Formula	Symmetry	Theory	Remark	ΔE_mix vs. P21 Si3C2Ge and P21 Si3C2Sn [meV/atom]
Si6C4SnGe	P1	GGA-PBEsol	doubtful: the cell and its end members may not have kept one structure	15.83